PBEsol on r2SCAN geometries gives Li on Al's site in Ti2AlN in P63/mmc (remark: not checked against measurements) a defect formation energy of dissolved Li, chemical potentials fixed by bulk Li and bulk Al of 1.55 eV.
r2SCAN+rVV10 on rescaled r2SCAN geometries predicts that C bound to the Ir vacancy in iridium(IV) oxide in P42/mnm, #136 (vacancy creation plus C insertion beside 3 O, CH4 dissociating to supply C and give off H2, removed Ir at the pure element's chemical potential) (remark: not checked against measurements) has a heat of solution without zero-point correction of 3.75 eV and a solution energy including r2SCAN zero-point energy of 3.26 eV.